According to HSE, interstitial O in a stack of amorphous Al2O3 between Mo(110) electrodes (3.8 Å from the electrode's outer plane at interface 1, in the amorphous Al2O3, 8.9×10¹³ per cm²) (remark: one site in one model; includes another atom's leaving its site; includes a wider rearrangement of the stack; only one void was searched; not checked against measurements) has a defect formation energy at the electrode Fermi level, referenced to O₂ molecules of -2.45 eV.

At the B2GP-PLYP-D3(BJ)//ωB97X-D3(BJ) level, the electron-impact fragmentation of TeOF₃ gas into the cation TeOF₂⁺ and the atomic anion F⁻ (remark: not checked against measurements) shows a thermochemical threshold at 0 K of 9.52 eV.